Computed values

Calculations on a surface Ir atom (bonded to H and 9 Ir; level with the adsorbate-free surface's top heavy atom; one of 2 alike) beside the adsorbed product of the step C5H5* → C5H4* + H* (earlier: Cp is adsorbed alone) on bare Ir(111) (coverage 0.98 per nm²) with PBEsol ΔSCF on r2SCAN+rVV10 geometries (remark: its lab check passed, but had no case like this; the product may have lower forms) yield an Ir 4f7/2 core-level binding energy relative to E_F (calibrated against one experimental peak) of 60.31 eV and an Ir 4f7/2 core-level shift with respect to the substrate line of -0.50 eV.